{"formula": "AlCl3/α-cristobalite SiO2(101) with 4.9 Cl nm⁻²", "case": "molecularly adsorbed at 0.61 per nm²", "xc": "r2SCAN+rVV10", "remark": "not checked against measurements", "E_ads (vs. ½ Al2Cl6) [eV]": 0.11}
{"formula": "sinoite (disilicon dinitride oxide)", "case": "V_Si, net magnetization 0 μB (q = -2), 1 μB (q = -3), metastable geometry for q = -2", "xc": "HISS", "remark": "a lower electronic state was found; other motions may carry the capture; the carrier changes its orbital on the way; one vibration describes it poorly; such barriers missed their lab check, and real ones can be far lower", "ΔEb for h⁺ capture (Marcus), initial charge state -3 [eV]": 0.03}
{"formula": "the aqueous cleavage of the Si-O bond of SiF3-OSi(OH)3 (a cluster model of SiO2) by NH2O⁻", "case": "3 further explicit waters, etchant at 1 mol/L, an alternative to the lowest path found, associative path", "xc": "r2SCAN-D4/SMD//B3LYP-D4", "remark": "this method missed its lab check", "maximum Gibbs energy rise from the reactants or any minimum to a later transition state at 25 °C [kJ mol⁻¹]": 51.4}
{"formula": "interstitial Cl in amorphous In-Ga-Zn-O with an In:Ga:Zn atomic ratio of 1:1:2", "case": "at a site where it rests at charge -1 as a chloride ion, with Cl bonded to Zn at 2.42 Å, Zn at 2.57 Å, Zn at 2.78 Å, In at 2.90 Å, Fermi level at the conduction band minimum, against ½Cl2", "xc": "DD-PBE0", "remark": "a learned potential made the glass; not checked against measurements; one site in one model", "formation energy at charge -1 [eV]": -0.76}
{"formula": "(111) surface of iridium with 25% of its fcc hollows occupied by oxygen in a 2×2 superstructure", "case": "C atom (in CH3Cl2Si; bonded to 3 H and Si) of reacted SiMeCl3 (split into CH3Cl2Si (on Ir and O) and Cl (on Ir)), coverage 0.98 × 10¹⁴ cm⁻²", "xc": "RPBE ΔSCF on r2SCAN+rVV10 geometries", "remark": "not checked against measurements; other products may be lower", "core-level C 1s binding-energy shift (relative to C bonded to 3 H and Si in gaseous SiMeCl3, after adding the adsorbate-free surface's work function) [eV]": -1.50}
{"formula": "amorphous HfO2 with 6.7 OH per nm²", "case": "reaction [C6H6N]* + Hf(MeCp)2Me2 → Me* + [C6H6N]Hf(MeCp)2Me (Hf(MeCp)2Me2 = dimethylbis(methylcyclopentadienyl)hafnium) at a full inhibitor layer of aniline (bound by aniline + OH* → C6H6N* + H2O; 4.2 per nm²), 1.19 nm² cell", "xc": "optB88-vdW//r2SCAN+rVV10", "remark": "not checked against measurements; a higher saddle may lie on the way; crowded by its periodic images; from a constrained structure, not a true saddle; one patch of a glass that a learned potential made", "activation energy from the adsorbed state [eV]": 2.28}
{"formula": "gaseous SiF(OSiMe3)", "case": "name: fluoro(trimethylsiloxo)silicon", "xc": "ωB97M-V//ωB97X-D3(BJ)", "remark": "not checked against measurements", "adiabatic ionization potential [eV]": 9.10}
{"formula": "pristine (111) facet of Cu", "case": "ordered monolayer of the thiol C6H5F9S (R-SH → RS* + ½ H2, R = 1H,1H,2H,2H-perfluorohexyl), molecular coverage 2.6 nm⁻², 1 per periodic cell", "xc": "rev-vdW-DF2", "remark": "this kind of calculation missed its lab check; without the metal adatoms that real thiolates bind", "film thickness from the topmost atom of the uncoated substrate to the topmost atom of the monolayer, ignoring hydrogen [angstrom]": 7.6}
{"formula": "surface step CHCCHCHCCH* + O* → CHCCHCHCC* + OH* on the (111) face of molybdenum", "xc": "RPBE//rev-vdW-DF2", "remark": "not checked against measurements", "ΔrE for separately adsorbed species [eV]": 0.11}
{"formula": "surface reaction CH2N_ads → HCN_ads + H_ads on RhAl(110), Al/Rh termination", "xc": "rev-vdW-DF2", "remark": "this method missed its lab check", "forward barrier Ea,fwd, referenced to the adsorbed reactant [eV]": 1.10}
{"formula": "amorphous InGaZnO_x (In/Ga/Zn molar ratio 4/1/1)", "case": "O atom (of a hydroxyl; neighbours Zn at 2.02 Å (which has 4 O), In at 2.25 Å (5 O), In at 2.40 Å (5 O); H at 0.992 Å; 0.99 Å from the defect) at interstitial H (charge +1; as a hydroxyl; nearest metals Zn at 2.5 Å, In at 2.6 Å, Ga at 2.6 Å, In at 2.7 Å and In at 3.0 Å)", "xc": "r2SCAN ΔSCF", "remark": "a learned potential made the glass; without the cell's charged background, about 0.2 eV higher per unit of positive charge", "O 1s BE shift vs. mean O BE of the defect-free film [eV]": 1.48}
{"formula": "O_i defect in amorphous Ga-Zn oxide, cation ratio Ga:Zn = 1:1", "case": "at a site where it rests at charge 0 as a peroxide ion, with O bonded to Ga at 1.98 Å, Zn at 2.15 Å, and O bonded to Ga at 1.92 Å, Zn at 1.98 Å, Zn at 2.15 Å", "xc": "HSE06", "remark": "a learned potential made the glass; not checked against measurements, and a related check on crystals missed; a single hole may be bound too weakly; one site in one model", "effective correlation energy U_eff [eV]": -1.01}
{"formula": "bare CoSi2(111) slab whose topmost trilayer is Si–Co–Si", "case": "C atom (in C2H5; bonded to 3 H and C; one of 2 alike) of reacted AlEt3 (split into C2H5Al (on Co and Si) and 2 × C2H5 (on Si)), coverage 0.91 × 10¹⁴ cm⁻²", "xc": "RPBE ΔSCF on r2SCAN+rVV10 geometries", "remark": "its lab check passed, but had no case like this; other products may be lower", "C 1s core-level binding energy (CLBE, Fermi-level reference, aligned to one measured peak) [eV]": 284.22}
{"formula": "β-Si3N4(0001) with 6.0 NH2 and 6.0 NH per nm²", "case": "etch step (*N)ZrF3 + HF(g) → *NH + ZrF4(g) (HF breaking the last Zr-N back bond; once the site has reacted with 2 HF; Zr in place of the reacting Si atom; the site also has a dative bond to *NH2), 1.50 nm² cell", "xc": "r2SCAN+rVV10", "E_HOMO − E_vac of the slab (after the step, any gaseous product desorbed) [eV]": -4.28, "vacuum-aligned lowest unoccupied level of the product slab, free of gaseous products [eV]": -0.55, "change in outward dipole moment per cell after the reaction step and removal of any gaseous product, relative to the surface before the step [e Å]": 0.67}
{"formula": "As2Se3 (arsenic selenide)", "sg": "No. 12", "case": "Mo_As, 4i Wyckoff site, 6 Se neighbours, mean distance 2.68 Å", "xc": "r2SCAN+rVV10", "remark": "this charge state isn't settled", "r_min(Mo–As), charge state q = -4 [angstrom]": 2.41, "Mo displacement from the ideal lattice site, charge state -4 [angstrom]": 0.51}
{"formula": "beta-Ga2O3", "sg": "C2/m", "case": "vacancy of O next to a vacancy of O, on the O site with 3 Ga neighbours at a mean 1.91 Å and the O site with 3 Ga neighbours at a mean 1.87 Å, net spin 0 μB at charge +2 and 1 μB at charge +1", "xc": "r2SCAN", "remark": "one charge is never the lowest (negative U); this method missed its lab check", "(+/2+) double donor level above the valence band [eV]": 2.49, "(+/2+) double donor level below the conduction band [eV]": 0.53}